Computed values

According to r²SCAN, a Ga atom (bonded to 4 O; 3.95 Å from the defect) at interstitial H (charge +1; as a hydroxyl; nearest metals In at 2.6 Å, In at 2.7 Å, Zn at 2.8 Å, Zn at 3.0 Å and In at 3.1 Å) in a-InGaZnO4 (low density, 5.53 g/cc) (remark: such values missed their lab check; a learned potential made the glass) has a C_Q(⁷¹Ga) of -21.5 MHz and an EFG asymmetry parameter η of 0.35. At the RPBE//r²SCAN+rVV10 level, the reaction O-H* + GeCl4 → O-GeCl3* + HCl (first ligand exchange) on α-cristobalite SiO2(101) surface with 4.9 single silanol groups/nm² (1.63 nm² surface cell) (remark: r2SCAN+rVV10 missed its lab check on barriers; a higher saddle may lie on the way) shows a barrier height ΔE‡ referenced to the adsorbed reactant state of 1.07 eV, an ETS relative to the separated reactants of 1.34 eV, an Ea,rev (from adsorbed products) of 0.91 eV and an overall energy barrier including desorption (largest rise from any state to a subsequent one) of 1.34 eV.